Computed values

crystal & space group & system & method & remark & result \\
\hline
Cu3AgGe4P4S4 & No. 160 & - & DFT-HSE06 & doubtful: it includes the strain energy of another functional's geometry & energy of formation -0.25 eV/atom \\
SnGeSeTe & R3m & - & PET-MAD-S 1.6 (machine-learned potential) & doubtful: it relaxed to a cell whose proportions differ from the given one's by over 8% & lowest optical phonon at the zone centre (negative if imaginary) 51.79 cm⁻¹ \\
Hf4MoPd & No. 123 & (110) face, 9.4 Å thick & rev-vdW-DF2 & - & work function 4.43 eV \\
CaLa2Cu2Al7 & No. 12 & neutral Cu antisite on the La site (Cu_La), 36-atom simulation cell & DFT-HSE06 & - & density of states within about 0.4 eV of the Fermi level 0.335 states/eV per atom \\